Calculated properties

* aqueous conversion of [Pb(NH2OH)(H2O)5]²⁺ (distorted pentagonal pyramidal, singlet, ligand bound by 1 O on N, protonated at amine N) to [Pb(NH2OH)(H2O)5]²⁺ (pentagonal pyramidal, singlet, ligand bound by 1 amine N, protonated at O on N), ligand, in any protonation state: hydroxylamine: PBE0-D3(BJ)/SMD//B3LYP-D4 with no outer waters (remark: not checked against measurements) ΔG°(25 °C) 6.6 kJ/mol
* aqueous conversion of [WO2(C2H4NO2)(OH)(H2O)] (distorted octahedral, singlet, ligand bound by 1 amine N and 1 carboxyl O) to [WO2(C2H5NO2)(OH)2] (trigonal bipyramidal, singlet, ligand bound by 1 carboxyl O, protonated at amine N), balanced by liquid water; ligand, in any protonation state: glycinate: r²SCAN-D4/SMD//B3LYP-D4 with no outer waters (remark: not checked against measurements) ΔG°(25 °C) -8.3 kJ/mol
* aqueous conversion of [MoO3(C2H3O2)(C2H4O2)]⁻ (distorted octahedral, singlet, ligand bound by 3 carboxyl O, protonated at carboxyl O) to [MoO2(C2H3O2)2(OH)(H2O)]⁻ (octahedral, singlet, ligand bound by 2 carboxyl O), balanced by liquid water; ligand, in any protonation state: acetate: r²SCAN-D4/SMD//B3LYP-D4 with no outer waters (remark: not checked against measurements) ΔG°(25 °C) 9.6 kJ/mol
* aqueous conversion of [Zr(H2PO4)(OH)(H2O)6]²⁺ (dodecahedral, singlet, ligand bound by 1 phosphoryl O, protonated at phosphoryl O ×2) to [Zr(HPO4)(H2O)6]²⁺ (dodecahedral, singlet, ligand bound by 2 phosphoryl O, protonated at phosphoryl O), balanced by liquid water; ligand, in any protonation state: phosphate: LC-ωPBE-D3(BJ)/SMD//B3LYP-D4 with no outer waters (remark: not checked against measurements) ΔG°(25 °C) -14.1 kJ/mol
* aqueous conversion of [Sn(OH)4(H2O)2] (distorted octahedral, singlet) to [Sn(OH)4] (tetrahedral, singlet), balanced by liquid water: ωB97M-V/SMD//B3LYP-D4 with no outer waters (remark: not checked against measurements) ΔG°(25 °C) 16.1 kJ/mol
* aqueous conversion of [MoF3(OH)(H2O)2] (distorted octahedral, triplet) to [MoF3(OH)(H2O)] (trigonal bipyramidal, triplet), balanced by liquid water: LC-ωPBE-D3(BJ)/SMD//B3LYP-D4 with no outer waters (remark: not checked against measurements) ΔG°(25 °C) 21.6 kJ/mol
* aqueous conversion of [Ti(C6H4NO2)(OH)3(H2O)] (distorted octahedral, singlet, ligand bound by 1 carboxyl O and 1 ring N) to [Ti(C6H4NO2)(OH)3] (trigonal bipyramidal, singlet, ligand bound by 1 carboxyl O and 1 ring N), balanced by liquid water; ligand, in any protonation state: picolinate: r²SCAN-D4/SMD//B3LYP-D4 with no outer waters (remark: not checked against measurements) ΔG°(25 °C) 5.7 kJ/mol
* the aqueous conversion of [NiF2(H2O)4]⁺ (octahedral, doublet) to [NiF2(H2O)4]⁺ (octahedral, quartet): LC-ωPBE-D3(BJ)/SMD//B3LYP-D4 with no outer waters (remark: not checked against measurements) ΔG°(25 °C) 40.0 kJ/mol
* the aqueous conversion of [Hf(C3H4O3)(OH)2(H2O)3] (pentagonal bipyramidal, singlet, ligand bound by 1 alcohol O and 1 carboxyl O) to [Hf(C3H5O3)(OH)3(H2O)] (octahedral, singlet, ligand bound by 1 alcohol OH and 1 carboxyl O, protonated at coordinated alcohol O), balanced by liquid water; ligand, in any protonation state: L-lactate: ωB97M-V/SMD//B3LYP-D4 with no outer waters (remark: not checked against measurements) ΔG°(25 °C) -14.9 kJ/mol
* aqueous conversion of [Cu(NO3)(H2O)3] (tetrahedral, singlet, ligand bound by 1 O) to [Cu(NO3)(H2O)] (linear, singlet, ligand bound by 1 O), balanced by liquid water; ligand, in any protonation state: nitrate: LC-ωPBE-D3(BJ)/SMD//B3LYP-D4 with no outer waters (remark: not checked against measurements) ΔG°(25 °C) -15.9 kJ/mol
* aqueous conversion of [Sb(SO4)(OH)(H2O)2] (seesaw, singlet, ligand bound by 1 sulfuryl O) to [Sb(SO4)(OH)(H2O)] (seesaw, singlet, ligand bound by 2 sulfuryl O), balanced by liquid water; ligand, in any protonation state: sulfate: ωB97M-V/SMD//B3LYP-D4 with no outer waters (remark: not checked against measurements) ΔG°(25 °C) -5.1 kJ/mol
* the aqueous conversion of [In(C2H3N3)(H2O)5]³⁺ (octahedral, singlet, ligand bound by 1 ring N, protonated at ring N) to [In(C2H3N3)(H2O)6]³⁺ (pentagonal bipyramidal, singlet, ligand bound by 1 ring N, protonated at ring N), balanced by liquid water; ligand, in any protonation state: 1,2,4-triazole: ωB97M-V/SMD//B3LYP-D4 with 12 explicit outer waters and a learned potential's vibrations (remark: not checked against measurements; unsure by about 10 kJ/mol; a structure keeps a stray imaginary mode) ΔG°(25 °C) 8.0 kJ/mol